pristine Si0.5Ge0.5(100) with buckled dimers in a p(2×2) arrangement, surface Si atom (bonded to Si and 2 Ge, and to Cl of the adsorbate; 0.4 Å below the adsorbate-free surface's top heavy atom) beside reacted TiCl4 (split into Cl3Ti (on Ge and Si) and Cl (on Si)), θ = 0.82 nm⁻² / r2SCAN+rVV10 (remark: one random arrangement of the alloy; other products may be lower) / bond length d(Si-Si): 2.38 angstrom / min. Si-Ge bond distance: 2.42 angstrom / maximum Si–Ge bond length: 2.53 angstrom / distance from surface Si to the bonded Cl atom of the adsorbate: 2.09 angstrom